Computed values

- w-Al₀.₁₆₇Ga₀.₈₃₃N with a 180° domain wall on (112̄0), armchair polarity-inversion boundary, single sample of random alloy occupancy over 240 sites: HSE06 on r2SCAN+rVV10 geometries (remark: not checked against measurements) γ_DW 363 mJ/m², mean areal energy barrier for flat-wall motion over one step 336 mJ/m²
- gaseous Ta(NEt2)5: PBE0-D3(BJ) shortest Ta-N bond length (center to ligand) 1.985 Å, longest Ta-N bond length, centre to ligand 2.065 Å, intrinsic atomic orbital (IAO) charge of the central Ta atom 1.52 e, q_Bader(Ta), central atom 2.69 e